DFT results

* C10H8Cl2N2S2Sn (No. 15): r2SCAN+rVV10 shear modulus 5.4 GPa, Young's modulus 13.9 GPa, Poisson ratio 0.29, density 2.11 g/cm³, hydrostatic bulk modulus 10.4 GPa, universal anisotropy index 2.6
* LaPdScTe3 (P21/m): r2SCAN+rVV10 shear modulus 23.8 GPa, Young's modulus 62.6 GPa, Poisson ratio 0.31, density 6.88 g/cm³, hydrostatic bulk modulus 54.7 GPa, universal anisotropy index 1.5
* Gd2Cu2O2SeS (P4mm): r²SCAN shear modulus 41.8 GPa, Young's modulus 109 GPa, Poisson ratio 0.30, density 7.54 g/cm³, hydrostatic bulk modulus 90.9 GPa, universal anisotropy index 0.61
* silver bismuth molybdenum oxide (AgBiMo2O8) (No. 82): r²SCAN shear modulus 29.4 GPa, Young's modulus 79.4 GPa, Poisson ratio 0.35, density 6.59 g/cm³, hydrostatic bulk modulus 88.3 GPa, universal anisotropy index 0.55